Relaxed structures from a DFT study of Re on Si's site at the 30° Shockley partial in Si (Fd-3m)

They can include metastable forms and reference structures, such as a clean host or a free molecule. Learned potentials proposed many of the starting structures, and made any amorphous part.

The defect in the dipole's cell (ReSi575, net moment 1 μB), relaxed in r2SCAN:
576
Lattice="20.5541 -18.8822 0.9265 19.5229 18.8822 -0.7957 0 0 15.3992" pbc="T T T"
Si 11.989 9.028 -0.322
Si 27.572 9.815 -0.25
Si 16.501 5.89 -0.151
Si 25.393 6.664 -0.15
Si 25.366 9.014 -0.174
Si 14.229 9.81 -0.213
Si 14.252 12.179 -0.208
Si 16.553 3.533 -0.078
Si 23.181 5.88 -0.109
Si 18.727 6.669 -0.118
Si 18.705 9.026 -0.142
Si 20.93 9.807 -0.133
Si 20.936 12.164 -0.114
Si 23.156 12.949 -0.134
Si 16.494 12.954 -0.134
Si 16.55 15.314 -0.075
Si 23.188 15.305 -0.075
Si 21.032 2.741 -0.029
Si 23.243 3.527 -0.043
Si 18.793 16.107 -0.038
Si 12.378 -0.411 0.143
Si 18.926 -0.395 0.094
Si 25.746 -0.38 0.112
Si 14.551 0.39 0.074
Si 21.135 0.388 0.086
Si 28.006 0.415 0.102
Si 19.054 -2.748 0.187
Si 12.421 -2.778 0.267
Si 25.788 -2.732 0.277
Si 28.081 -6.668 0.405
Si 10.287 -6.034 0.437
Si 10.282 -3.726 0.435
Si 30.311 -3.467 0.438
Si 30.308 -5.85 0.5
Si 8.049 -6.733 0.559
Si 5.873 -2.774 0.668
Si 32.584 -2.775 0.67
Si 5.944 -0.392 0.842
Si 32.66 -0.412 0.865
Si 3.777 0.409 0.928
Si 39.533 -0.407 1.05
Si 37.341 0.408 1.074
Si 4.06 2.763 1.154
Si 6.33 3.528 1.238
Si 6.374 5.893 1.316
Si 33.109 3.596 1.423
Si 33.135 5.939 1.474
Si 8.624 6.645 1.517
Si 28.717 6.695 1.632
Si 28.695 9.038 1.643
Si 10.871 9.839 1.575
Si 9.181 -0.623 1.714
Si 10.95 2.693 1.679
Si 13.136 5.879 1.679
Si 15.354 9.032 1.726
Si 31.021 2.562 1.789
Si 13.174 3.516 1.764
Si 26.579 3.527 1.829
Si 19.847 5.881 1.816
Si 26.519 5.881 1.761
Si 15.367 6.669 1.757
Si 22.065 6.663 1.812
Si 22.039 9.016 1.789
Si 17.587 9.812 1.777
Si 24.256 9.797 1.757
Si 24.253 12.146 1.773
Si 17.601 12.172 1.795
Si 19.831 12.954 1.818
Si 17.686 2.745 1.869
Si 24.373 2.742 1.881
Si 19.904 3.527 1.881
Si 19.879 15.312 1.881
Si 22.106 16.106 1.872
Si 15.601 -0.399 2.046
Si 22.298 -0.398 2
Si 11.242 0.367 2.038
Si 17.808 0.392 2.013
Si 24.511 0.389 1.979
Si 17.964 -16.105 2.079
Si 20.191 -15.313 2.065
Si 20.242 -12.953 2.144
Si 20.186 -3.531 2.12
Si 15.727 -2.752 2.131
Si 22.406 -2.75 2.13
Si 29.2 -0.224 2.144
Si 15.822 -12.156 2.197
Si 22.473 -12.17 2.163
Si 15.823 -9.807 2.227
Si 22.494 -9.807 2.196
Si 18.039 -9.021 2.19
Si 24.729 -9.025 2.244
Si 18.018 -6.669 2.18
Si 24.728 -6.656 2.228
Si 13.57 -5.905 2.243
Si 20.237 -5.886 2.172
Si 13.528 -3.551 2.193
Si 26.958 -3.475 2.234
Si 26.966 -5.855 2.306
Si 9.167 -2.883 2.326
Si 29.208 -2.634 2.326
Si 29.197 -9.854 2.402
Si 11.388 -9.065 2.351
Si 11.375 -6.727 2.372
Si 31.436 -6.66 2.458
Si 6.942 -5.96 2.501
Si 6.959 -3.62 2.542
Si 33.678 -5.885 2.621
Si 33.707 -3.509 2.65
Si 7.248 0.365 2.69
Re 31.526 0.38 2.729
Si 35.97 -2.763 2.765
Si 2.705 -0.407 2.846
Si 36.145 -0.396 2.934
Si 0.513 0.402 2.887
Si 34.001 0.55 2.99
Si 7.476 2.705 3.146
Si 34.219 2.877 3.33
Si 32.022 6.713 3.417
Si 9.747 3.431 3.535
Si 29.827 3.645 3.545
Si 9.752 5.823 3.476
Si 11.989 9.03 3.527
Si 29.8 5.969 3.555
Si 11.988 6.648 3.577
Si 14.224 9.825 3.633
Si 27.586 9.803 3.591
Si 14.237 12.201 3.638
Si 14.321 2.736 3.73
Si 16.497 5.884 3.699
Si 23.189 5.88 3.736
Si 18.723 6.666 3.731
Si 25.401 6.668 3.688
Si 18.706 9.024 3.705
Si 25.372 9.019 3.671
Si 20.931 9.807 3.715
Si 20.942 12.165 3.732
Si 23.166 12.949 3.712
Si 16.481 12.969 3.713
Si 21.036 2.742 3.815
Si 27.672 2.755 3.77
Si 16.547 3.526 3.772
Si 23.246 3.526 3.797
Si 16.522 15.334 3.773
Si 23.211 15.307 3.768
Si 18.767 16.113 3.81
Si 18.964 -0.394 3.929
Si 21.171 0.389 3.915
Si 27.747 0.387 3.9
Si 21.272 -16.113 3.982
Si 16.911 -15.273 4.037
Si 23.515 -15.32 4.012
Si 19.061 -2.748 4.033
Si 12.228 -0.428 4.047
Si 25.557 -0.392 3.955
Si 14.442 0.386 3.953
Si 23.574 -12.961 4.09
Si 16.928 -12.925 4.107
Si 19.146 -12.153 4.08
Si 19.152 -9.8 4.112
Si 21.375 -9.023 4.117
Si 21.356 -6.668 4.105
Si 16.903 -5.89 4.106
Si 23.582 -5.891 4.136
Si 16.852 -3.537 4.056
Si 23.538 -3.536 4.075
Si 12.416 -2.774 4.123
Si 25.759 -2.74 4.118
Si 25.816 -12.187 4.158
Si 12.506 -9.837 4.244
Si 25.842 -9.819 4.183
Si 14.711 -9.029 4.162
Si 14.693 -6.679 4.156
Si 28.081 -9.04 4.299
Si 28.089 -6.66 4.256
Si 10.244 -5.915 4.293
Si 10.224 -3.554 4.297
Si 30.332 -3.461 4.294
Si 8.047 -6.731 4.407
Si 30.326 -5.846 4.356
Si 5.915 -2.795 4.508
Si 32.601 -2.715 4.583
Si 6.125 -0.432 4.628
Si 3.916 0.391 4.73
Si 32.86 -0.354 4.872
Si 39.427 -0.397 4.903
Si 37.212 0.416 4.935
Si 30.675 0.664 4.975
Si 4.08 2.755 4.992
Si 6.344 3.519 5.071
Si 6.383 5.887 5.157
Si 33.099 3.649 5.275
Si 33.122 5.978 5.333
Si 8.63 6.645 5.362
Si 10.873 9.839 5.427
Si 10.925 2.679 5.545
Si 30.89 2.919 5.489
Si 13.128 5.869 5.532
Si 28.705 6.706 5.513
Si 28.691 9.045 5.509
Si 13.162 3.501 5.618
Si 26.504 5.897 5.616
Si 15.362 6.664 5.604
Si 15.352 9.03 5.568
Si 22.04 9.014 5.636
Si 17.586 9.811 5.621
Si 24.256 9.794 5.605
Si 24.25 12.142 5.625
Si 17.602 12.173 5.633
Si 17.691 2.745 5.715
Si 24.349 2.746 5.739
Si 19.907 3.527 5.727
Si 26.546 3.546 5.675
Si 19.85 5.881 5.662
Si 22.067 6.662 5.657
Si 19.834 12.955 5.659
Si 19.882 15.314 5.716
Si 22.113 16.107 5.707
Si 17.834 0.393 5.833
Si 17.95 -16.108 5.942
Si 20.18 -15.318 5.924
Si 15.636 -0.399 5.851
Si 22.253 -0.399 5.875
Si 28.854 -0.41 5.887
Si 24.449 0.393 5.866
Si 20.232 -12.958 5.997
Si 22.462 -12.175 6.016
Si 15.818 -12.145 6.047
Si 22.483 -9.815 6.047
Si 18.038 -9.019 6.043
Si 18.015 -6.667 6.035
Si 20.233 -5.887 6.025
Si 13.535 -3.555 6.042
Si 20.181 -3.533 5.972
Si 15.733 -2.753 5.973
Si 22.398 -2.752 5.981
Si 11.093 0.348 5.989
Si 15.821 -9.798 6.08
Si 24.717 -9.039 6.096
Si 24.707 -6.677 6.077
Si 13.575 -5.907 6.085
Si 26.903 -3.53 6.08
Si 11.387 -9.068 6.175
Si 11.378 -6.731 6.172
Si 26.939 -5.893 6.155
Si 29.138 -2.734 6.164
Si 29.199 -9.854 6.25
Si 31.439 -6.661 6.315
Si 9.144 -2.875 6.303
Si 6.938 -5.964 6.354
Si 6.943 -3.626 6.419
Si 33.677 -5.881 6.482
Si 33.717 -3.503 6.546
Si 35.975 -2.749 6.636
Si 2.748 -0.404 6.628
Si 7.092 0.392 6.64
Si 0.546 0.403 6.674
Si 36.07 -0.378 6.848
Si 33.846 0.482 6.942
Si 9.142 -0.622 6.956
Si 7.447 2.722 7.015
Si 34.143 2.82 7.166
Si 9.745 5.829 7.329
Si 32.018 6.736 7.286
Si 9.732 3.44 7.39
Si 29.812 5.947 7.431
Si 11.985 6.647 7.427
Si 11.992 9.026 7.376
Si 27.572 9.817 7.442
Si 29.82 3.603 7.465
Si 16.504 5.887 7.544
Si 25.388 6.67 7.545
Si 25.365 9.018 7.525
Si 14.229 9.815 7.478
Si 14.252 12.187 7.482
Si 14.336 2.736 7.577
Si 27.645 2.775 7.609
Si 16.557 3.531 7.619
Si 23.178 5.883 7.59
Si 18.73 6.667 7.579
Si 18.708 9.025 7.551
Si 20.933 9.805 7.563
Si 20.938 12.163 7.58
Si 23.158 12.947 7.562
Si 16.494 12.96 7.557
Si 16.55 15.321 7.617
Si 23.189 15.304 7.618
Si 21.024 2.742 7.67
Si 23.232 3.53 7.655
Si 18.793 16.11 7.655
Si 21.285 -16.116 7.825
Si 12.382 -0.411 7.843
Si 18.921 -0.395 7.793
Si 25.579 -0.399 7.798
Si 14.557 0.389 7.774
Si 21.126 0.388 7.783
Si 27.763 0.425 7.767
Si 16.856 -15.307 7.885
Si 23.526 -15.326 7.851
Si 23.578 -12.966 7.934
Si 19.128 -12.17 7.93
Si 16.844 -3.533 7.908
Si 23.528 -3.539 7.927
Si 19.053 -2.748 7.886
Si 16.903 -12.95 7.957
Si 25.821 -12.196 8.002
Si 19.143 -9.813 7.962
Si 25.842 -9.827 8.031
Si 14.706 -9.025 8.017
Si 21.367 -9.032 7.969
Si 14.683 -6.677 8.01
Si 21.352 -6.674 7.956
Si 16.894 -5.887 7.959
Si 23.577 -5.896 7.987
Si 12.423 -2.779 7.967
Si 25.751 -2.75 7.972
Si 12.49 -9.804 8.103
Si 28.081 -9.047 8.149
Si 28.082 -6.667 8.108
Si 10.288 -6.036 8.137
Si 10.284 -3.727 8.135
Si 30.318 -5.848 8.207
Si 30.319 -3.459 8.157
Si 8.05 -6.733 8.256
Si 5.875 -2.779 8.363
Si 32.587 -2.707 8.479
Si 5.944 -0.396 8.53
Si 3.778 0.408 8.61
Si 39.517 -0.402 8.717
Si 37.318 0.409 8.745
Si 32.776 -0.357 8.903
Si 4.062 2.761 8.851
Si 6.331 3.527 8.936
Si 6.375 5.892 9.015
Si 33.104 3.623 9.144
Si 33.128 5.96 9.185
Si 8.625 6.644 9.216
Si 10.874 9.834 9.275
Si 9.179 -0.625 9.412
Si 10.95 2.693 9.379
Si 30.899 2.887 9.4
Si 13.137 5.877 9.378
Si 28.693 6.737 9.354
Si 15.359 9.026 9.415
Si 28.684 9.069 9.355
Si 13.176 3.514 9.463
Si 26.545 3.549 9.539
Si 19.848 5.882 9.517
Si 26.503 5.902 9.468
Si 15.37 6.665 9.45
Si 22.067 6.663 9.516
Si 22.04 9.016 9.49
Si 17.59 9.809 9.47
Si 24.257 9.797 9.459
Si 24.253 12.146 9.473
Si 17.606 12.168 9.485
Si 19.836 12.953 9.511
Si 17.688 2.746 9.572
Si 24.349 2.747 9.588
Si 19.907 3.527 9.586
Si 19.886 15.31 9.572
Si 22.111 16.105 9.566
Si 15.606 -0.397 9.75
Si 22.261 -0.399 9.714
Si 28.811 -0.38 9.723
Si 11.242 0.366 9.737
Si 17.814 0.394 9.719
Si 24.457 0.393 9.704
Si 17.957 -16.112 9.777
Si 20.184 -15.318 9.762
Si 20.236 -12.96 9.842
Si 20.179 -3.534 9.822
Si 15.73 -2.751 9.833
Si 22.395 -2.753 9.833
Si 15.819 -12.151 9.902
Si 22.466 -12.179 9.861
Si 15.821 -9.803 9.929
Si 22.484 -9.819 9.895
Si 18.037 -9.022 9.891
Si 24.717 -9.042 9.944
Si 18.015 -6.67 9.881
Si 24.705 -6.68 9.927
Si 13.572 -5.901 9.945
Si 20.232 -5.888 9.874
Si 13.53 -3.549 9.894
Si 26.897 -3.531 9.934
Si 26.936 -5.894 10.006
Si 9.166 -2.884 10.025
Si 29.121 -2.711 10.016
Si 30.877 0.617 9.969
Si 29.199 -9.856 10.102
Si 11.386 -9.057 10.06
Si 11.375 -6.721 10.076
Si 31.448 -6.667 10.159
Si 6.944 -5.965 10.203
Si 6.959 -3.624 10.242
Si 33.696 -5.907 10.327
Si 33.744 -3.542 10.377
Si 7.243 0.363 10.386
Si 36.01 -2.773 10.476
Si 2.712 -0.406 10.527
Si 0.523 0.402 10.56
Si 36.285 -0.416 10.673
Si 34.126 0.395 10.731
Si 7.474 2.703 10.845
Si 34.202 2.768 11
Si 32.03 6.719 11.137
Si 9.746 3.429 11.234
Si 9.751 5.821 11.175
Si 11.991 9.024 11.227
Si 29.803 3.713 11.306
Si 29.793 6.021 11.278
Si 11.987 6.644 11.276
Si 14.233 9.799 11.327
Si 27.586 9.804 11.314
Si 14.258 12.162 11.33
Si 14.321 2.737 11.431
Si 16.496 5.886 11.398
Si 23.19 5.882 11.445
Si 18.724 6.667 11.431
Si 25.401 6.673 11.404
Si 18.706 9.025 11.404
Si 25.37 9.023 11.379
Si 20.931 9.808 11.415
Si 20.942 12.166 11.431
Si 16.496 12.947 11.411
Si 23.165 12.95 11.412
Si 21.039 2.744 11.525
Si 27.663 2.769 11.461
Si 16.548 3.528 11.473
Si 23.25 3.527 11.516
Si 16.555 15.305 11.471
Si 23.21 15.308 11.468
Si 18.792 16.104 11.509
Si 18.967 -0.392 11.643
Si 21.174 0.391 11.642
Si 27.714 0.404 11.631
Si 21.274 -16.114 11.677
Si 16.883 -15.309 11.73
Si 23.516 -15.322 11.708
Si 19.062 -2.746 11.739
Si 12.226 -0.427 11.748
Si 25.539 -0.396 11.665
Si 14.441 0.387 11.654
Si 16.917 -12.953 11.804
Si 23.574 -12.962 11.788
Si 19.137 -12.168 11.778
Si 19.145 -9.812 11.812
Si 21.369 -9.031 11.818
Si 21.351 -6.674 11.807
Si 16.905 -5.888 11.809
Si 23.576 -5.896 11.837
Si 16.853 -3.535 11.758
Si 23.527 -3.54 11.779
Si 12.415 -2.773 11.824
Si 25.747 -2.747 11.825
Si 25.816 -12.189 11.857
Si 25.842 -9.821 11.882
Si 14.714 -9.024 11.866
Si 14.694 -6.676 11.858
Si 12.51 -9.831 11.952
Si 28.082 -9.043 11.999
Si 28.09 -6.663 11.954
Si 10.242 -5.911 11.997
Si 30.329 -5.846 12.046
Si 10.222 -3.551 11.999
Si 30.343 -3.458 11.989
Si 8.046 -6.729 12.119
Si 5.914 -2.795 12.208
Si 32.637 -2.746 12.296
Si 6.119 -0.432 12.327
Si 3.908 0.391 12.427
Si 30.958 0.6 12.429
Si 33.023 -0.416 12.629
Si 39.514 -0.409 12.606
Si 37.336 0.401 12.64
Si 4.078 2.754 12.691
Si 6.342 3.517 12.77
Si 6.382 5.886 12.856
Si 33.143 3.602 12.959
Si 33.146 5.943 13.03
Si 30.95 2.842 13.13
Si 8.629 6.643 13.061
Si 10.872 9.837 13.124
Si 10.922 2.679 13.244
Si 13.127 5.868 13.233
Si 28.699 9.031 13.232
Si 13.159 3.5 13.318
Si 26.517 5.89 13.327
Si 15.361 6.661 13.306
Si 28.724 6.683 13.262
Si 15.354 9.025 13.273
Si 22.037 9.017 13.339
Si 17.588 9.806 13.325
Si 24.254 9.796 13.311
Si 24.247 12.145 13.329
Si 17.607 12.166 13.34
Si 17.689 2.747 13.418
Si 19.907 3.529 13.432
Si 26.58 3.539 13.4
Si 19.848 5.883 13.365
Si 22.065 6.664 13.363
Si 19.837 12.952 13.363
Si 19.889 15.31 13.422
Si 22.117 16.107 13.412
Si 29.03 -0.348 13.477
Si 17.83 0.395 13.54
Si 24.377 2.742 13.451
Si 17.961 -16.113 13.634
Si 20.186 -15.314 13.619
Si 15.633 -0.399 13.554
Si 22.291 -0.395 13.597
Si 24.505 0.391 13.608
Si 20.237 -12.957 13.695
Si 15.828 -12.151 13.745
Si 22.466 -12.171 13.714
Si 22.487 -9.811 13.746
Si 18.041 -9.02 13.743
Si 18.018 -6.667 13.736
Si 20.237 -5.885 13.727
Si 13.534 -3.554 13.742
Si 20.186 -3.53 13.676
Si 15.732 -2.752 13.674
Si 22.406 -2.749 13.69
Si 11.089 0.348 13.688
Si 15.825 -9.802 13.779
Si 24.721 -9.032 13.795
Si 24.716 -6.669 13.775
Si 13.575 -5.907 13.787
Si 26.923 -3.511 13.776
Si 29.158 -2.694 13.841
Si 29.199 -9.856 13.95
Si 11.388 -9.066 13.881
Si 11.377 -6.73 13.875
Si 26.95 -5.879 13.85
Si 31.441 -6.663 14.01
Si 9.141 -2.872 14.005
Si 6.934 -5.959 14.06
Si 6.94 -3.622 14.123
Si 33.699 -5.935 14.169
Si 33.754 -3.583 14.205
Si 36.005 -2.784 14.325
Si 2.764 -0.404 14.343
Si 7.083 0.392 14.342
Si 0.568 0.4 14.398
Si 36.237 -0.425 14.541
Si 34.065 0.401 14.597
Si 9.136 -0.62 14.657
Si 7.445 2.722 14.715
Si 34.182 2.767 14.861
Si 9.744 5.828 15.029
Si 32.036 6.717 14.976
Si 9.73 3.44 15.09
Si 29.871 5.833 15.144
Si 11.983 6.648 15.127
Si 29.954 3.443 15.216
Si 14.333 2.737 15.277
Si 27.725 2.746 15.315
Si 21.286 -16.114 15.524
Si 16.869 -15.31 15.58
Si 23.527 -15.324 15.552
Si 23.579 -12.964 15.633
Si 19.136 -12.166 15.629
Si 16.844 -3.534 15.608
Si 23.556 -3.524 15.629
Si 16.915 -12.953 15.655
Si 25.821 -12.195 15.702
Si 19.15 -9.809 15.662
Si 25.842 -9.826 15.73
Si 14.708 -9.03 15.715
Si 21.375 -9.024 15.668
Si 14.684 -6.681 15.709
Si 21.364 -6.666 15.657
Si 16.895 -5.888 15.658
Si 23.593 -5.882 15.687
Si 12.496 -9.819 15.797
Si 28.078 -9.047 15.848
